Computed values

When V12ZnGe3 in Pmmm is calculated with r2SCAN, the number of electrons in occupied 3d states per V atom is 4.0, the band center ε_3d − E$_{F}$ of occupied V states is -1.55 eV, the number of electrons in occupied 3d states per Zn atom is 9.9, the band center ε_3d − E$_{F}$ of occupied Zn states is -7.27 eV, the number of electrons in occupied 4s states per Ge atom is 1.3 and the band center ε_4s − E$_{F}$ of occupied Ge states is -9.68 eV.

We ran r2SCAN+U on Bi2MgMnO6 in R3 and found that its number of electrons in occupied 2p states per O atom is 5.1 and its centroid of the occupied O 2p PDOS (E$_{VBM}$ = 0) is -2.70 eV.

We ran r2SCAN on Ni$_{3}$In in Pm$\bar{3}$m, #221 and found that its number of electrons in occupied 3d states per Ni atom is 8.9, its band center ε_3d − E$_{F}$ of occupied Ni states is -1.76 eV, its number of electrons in occupied 5s states per In atom is 1.3, its band center ε_5s − E$_{F}$ of occupied In states is -6.68 eV, its number of electrons in occupied 5p states per In atom is 2.5 and its band center ε_5p − E$_{F}$ of occupied In states is -4.06 eV.

When InGaAl2Cl8 in P-3m1 is calculated with r2SCAN+rVV10, the number of electrons in occupied 5s states per In atom is 2.0, the centroid of the occupied In 5s PDOS (E$_{VBM}$ = 0) is -1.39 eV, the number of electrons in occupied 5p states per In atom is 0.6, the number of electrons in occupied 4s states per Ga atom is 1.9, the centroid of the occupied Ga 4s PDOS (E$_{VBM}$ = 0) is -2.60 eV and the number of electrons in occupied 4p states per Ga atom is 0.7.